{"compound": "Sc3SiSe2", "space_group": "C2/c, No. 15", "system": "V_Sc^{0} (site 1 of 2), 36-atom cell", "method": "HSE06", "density of states within about 0.4 eV of the Fermi level [states/eV per atom]": 0.182}
{"compound": "Ru4Rh", "space_group": "P-3m1", "method": "HISS", "density of states within about 0.4 eV of the Fermi level [states/eV per atom]": 0.674}
{"compound": "Sc4Au3In", "space_group": "R-3m, No. 166", "method": "r²SCAN", "density of states within about 0.4 eV of the Fermi level [states/eV per atom]": 0.721}
{"compound": "Hf2SnSe4Te2", "space_group": "P3m1, No. 156", "method": "optPBE-vdW", "density of states within about 0.4 eV of the Fermi level [states/eV per atom]": 0.217}